| Compound | System | Method | Remark | ¹⁷O NMR quadrupolar coupling parameter C_Q [MHz] |
|---|---|---|---|---|
| a-InGaZnO4 model prepared by cooling at 3 K/ps | O atom (bonded to 3 In and 1 Zn; 3.26 Å from the defect) at interstitial H (charge -1; as a hydroxyl; nearest metals Ga at 2.4 Å, Zn at 2.6 Å, Ga at 2.6 Å, In at 2.7 Å and In at 2.9 Å) | HSE06 on r²SCAN geometries | such values missed their lab check; a learned potential made the glass; metals trap two of the electrons, and in HSE06 such forms are almost never as stable as charge +1; includes a lasting rearrangement of the glass | -1.96 |